| Formula | Symmetry | Theory | Result |
|---|---|---|---|
| La₂CoAu intermetallic | Amm2, No. 38 | r2SCAN | average Bader volume of La 23.9 Å3; average Bader volume of Co 21.9 Å3; average Bader volume of Au 30.1 Å3 |
| Fe₄OF₇ | Cm, No. 8 | r²SCAN+U | average Bader volume of Fe 9.3 Å3; average Bader volume of O 13.9 Å3; average Bader volume of F 13.2 Å3 |
| titanium molybdenum phosphide (TiMoP) | P6̄2m, No. 189 | r2SCAN | average Bader volume of Ti 9.8 Å3; average Bader volume of Mo 16.0 Å3; average Bader volume of P 17.0 Å3 |
| Ca₅Si₂P | I4/mcm, No. 140 | r2SCAN | average Bader volume of Ca 16.0 Å3; average Bader volume of Si 37.0 Å3; average Bader volume of P 45.0 Å3 |
| magnesium indium tantalum oxide (Mg₂InTaO₆) | R3, No. 146 | r2SCAN | average Bader volume of Mg 4.7 Å3; average Bader volume of In 11.7 Å3; average Bader volume of Ta 9.1 Å3; average Bader volume of O 13.6 Å3 |
| SrMg₄Ga₄ intermetallic | P4₂/nmc, No. 137 | r2SCAN | average Bader volume of Sr 22.8 Å3; average Bader volume of Mg 7.7 Å3; average Bader volume of Ga 37.7 Å3 |
| CuAu-ordered copper aluminum selenide | - | r²SCAN+rVV10 | average Bader volume of Cu 14.1 Å3; average Bader volume of Al 5.8 Å3; average Bader volume of Se 32.6 Å3 |
| Mg₃Zn₈Ga intermetallic | R3m, No. 160 | r2SCAN | average Bader volume of Mg 6.6 Å3; average Bader volume of Zn 19.0 Å3; average Bader volume of Ga 21.0 Å3 |
| Sc11Ir4In9 | Cmmm | r2SCAN | average Bader volume of Sc 12.1 Å3; average Bader volume of Ir 26.8 Å3; average Bader volume of In 28.5 Å3 |
| ScPtAl₄ intermetallic | Cmcm, No. 63 | r2SCAN | average Bader volume of Sc 12.4 Å3; average Bader volume of Pt 35.6 Å3; average Bader volume of Al 14.1 Å3 |
| Dion–Jacobson RbBiNb₂O₇ | - | r2SCAN | average Bader volume of Rb 26.8 Å3; average Bader volume of Bi 16.9 Å3; average Bader volume of Nb 9.6 Å3; average Bader volume of O 14.8 Å3 |
| Hf₂TiRh₉ intermetallic | P4/mmm, No. 123 | r2SCAN | average Bader volume of Hf 11.6 Å3; average Bader volume of Ti 8.9 Å3; average Bader volume of Rh 16.0 Å3 |
| Pd₃CuAl₄ intermetallic | P4/mmm, No. 123 | r2SCAN | average Bader volume of Pd 21.9 Å3; average Bader volume of Cu 17.4 Å3; average Bader volume of Al 7.0 Å3 |
| Sn3Te2Se | P-3m1 | r²SCAN+rVV10 | average Bader volume of Sn 25.0 Å3; average Bader volume of Te 37.0 Å3; average Bader volume of Se 30.4 Å3 |
| LuNiGa intermetallic | Pnma, No. 62 | r2SCAN | average Bader volume of Lu 14.7 Å3; average Bader volume of Ni 17.7 Å3; average Bader volume of Ga 18.0 Å3 |
| ThNBr (thorium nitride bromide) | P4/nmm, No. 129 | r²SCAN+rVV10 | average Bader volume of Th 19.9 Å3; average Bader volume of N 13.3 Å3; average Bader volume of Br 30.4 Å3 |
| Ta₄Ru₅Rh intermetallic | C2/m, No. 12 | r2SCAN | average Bader volume of Ta 12.8 Å3; average Bader volume of Ru 17.0 Å3; average Bader volume of Rh 17.0 Å3 |
| FeNi intermetallic | P6̄m2, No. 187 | r2SCAN | average Bader volume of Fe 10.8 Å3; average Bader volume of Ni 11.4 Å3 |
| Nb₃W₄Cr intermetallic | P4/mmm, No. 123 | r2SCAN | average Bader volume of Nb 14.0 Å3; average Bader volume of W 18.7 Å3; average Bader volume of Cr 11.6 Å3 |
| La₃CBi | Cmmm, No. 65 | r²SCAN+rVV10 | average Bader volume of La 25.8 Å3; average Bader volume of C 17.9 Å3; average Bader volume of Bi 46.2 Å3 |
| Ca6N3H2I | P-3m1 | r2SCAN | average Bader volume of Ca 13.9 Å3; average Bader volume of N 21.4 Å3; average Bader volume of H 16.5 Å3; average Bader volume of I 37.7 Å3 |
| Sr₂GaSbS₅ | Cmc2₁, No. 36 | r2SCAN | average Bader volume of Sr 18.7 Å3; average Bader volume of Ga 12.5 Å3; average Bader volume of Sb 21.1 Å3; average Bader volume of S 29.4 Å3 |
| Eu₂SI₂ | R3̄m, No. 166 | r²SCAN+rVV10 | average Bader volume of Eu 20.9 Å3; average Bader volume of S 32.7 Å3; average Bader volume of I 49.0 Å3 |
| KCaBO₃ | P6₃/mmc, No. 194 | r2SCAN | average Bader volume of K 17.9 Å3; average Bader volume of Ca 11.8 Å3; average Bader volume of B 1.6 Å3; average Bader volume of O 16.5 Å3 |
| Cs₂Ge₂S₅ | C2/c, No. 15 | r²SCAN+rVV10 | average Bader volume of Cs 38.6 Å3; average Bader volume of Ge 12.9 Å3; average Bader volume of S 35.2 Å3 |
| Tl₂VI₄Br₂ | C2/m, No. 12 | r²SCAN+U+rVV10 | average Bader volume of Tl 32.3 Å3; average Bader volume of V 10.4 Å3; average Bader volume of I 41.0 Å3; average Bader volume of Br 32.6 Å3 |
| Y₄RuRh intermetallic | I4₁/amd, No. 141 | r2SCAN | average Bader volume of Y 19.0 Å3; average Bader volume of Ru 39.8 Å3; average Bader volume of Rh 39.1 Å3 |
| Cs3Tl3PbBr8 | R-3m | r²SCAN+rVV10 | average Bader volume of Cs 39.5 Å3; average Bader volume of Tl 33.9 Å3; average Bader volume of Pb 25.6 Å3; average Bader volume of Br 42.4 Å3 |
| La₂PtCu₅ intermetallic | Cmcm, No. 63 | r2SCAN | average Bader volume of La 21.0 Å3; average Bader volume of Pt 27.5 Å3; average Bader volume of Cu 15.5 Å3 |
| LaSc₃Cu₈ intermetallic | P3m1, No. 156 | r2SCAN | average Bader volume of La 20.8 Å3; average Bader volume of Sc 11.9 Å3; average Bader volume of Cu 16.4 Å3 |
| GeCl2 | C2/c | r²SCAN+rVV10 | average Bader volume of Ge 19.4 Å3; average Bader volume of Cl 29.8 Å3 |
| sodium lithium manganese chloride (NaLiMnCl₄) | Imma, No. 74 | r²SCAN+U | average Bader volume of Na 8.6 Å3; average Bader volume of Li 4.0 Å3; average Bader volume of Mn 11.6 Å3; average Bader volume of Cl 33.0 Å3 |